Simulation summary

| compound | space group | method | heat of formation [eV per atom] |
|---|---|---|---|
| W9MgO24 | R3, No. 146 | r2SCAN+U | -2.1 |
| TaRuNa2O6 | P2_1/c, No. 14 | r²SCAN | -2.1 |
| Li3BP2O8 | P-1, No. 2 | r²SCAN | -2.5 |
| TiAu2Cu2O4 | P4_2/n, No. 86 | r2SCAN+U | -1.1 |
| palmierite-type V2Ba3O8 | - | r²SCAN | -3.1 |
| TaFeAl2 | P4/nmm | r²SCAN | -0.2 |
| AlCuFeGe | F-43m, No. 216 | GGA-PBEsol | 0.0 |
| MoZn2SiN4 | Pm, No. 6 | r²SCAN | -0.6 |